DFT results

compound, theory, remark, log10 of the high-pressure-limit rate constant (cm³ molecule⁻¹ s⁻¹) at 100 °C, log10 of the high-pressure-limit rate constant (cm³ molecule⁻¹ s⁻¹) at 200 °C, log10 of the high-pressure-limit rate constant (cm³ molecule⁻¹ s⁻¹) at 300 °C, log10 of the high-pressure-limit rate constant (cm³ molecule⁻¹ s⁻¹) at 400 °C
gas-phase ligand-exchange reaction MoF6 + SiCl4 → MoClF5 + SiCl3F, transition-state theory with Eckart tunneling on r²SCAN-D4//ωB97X-D3(BJ), not checked against measurements, -31.0, -27.6, -25.3, -23.7
reaction of HfCl4 with SiH2Cl2 to form Hf(SiHCl2)Cl3 and HCl in the gas phase, transition-state theory with Eckart tunneling on ωB97M-V//ωB97X-D3(BJ), not checked against measurements, -41.9, -36.0, -32.2, -29.5
gas-phase ligand-exchange reaction RuF5 + AlH3 → RuHF4 + AlH2F, transition-state theory with Eckart tunneling on CCSD(T)//ωB97X-D3(BJ), "not checked against measurements; part of the path wasn't followed, so the barrier may be higher; overstated, as the saddle lies below the reactants; the pair may be trapped as a complex; its basis overbinds saddles with such heavy atoms, so the barrier is probably too low", -9.4, -9.6, -10.0, -10.3
the gas-phase protolysis WCl6 + HI → WCl5I + HCl, transition-state theory with Eckart tunneling on CCSD(T)//ωB97X-D3(BJ), "the same calculation in ωB97M-V missed its lab check on rates; its basis overbinds saddles with such heavy atoms, so the barrier is probably too low", -28.7, -25.2, -22.9, -21.2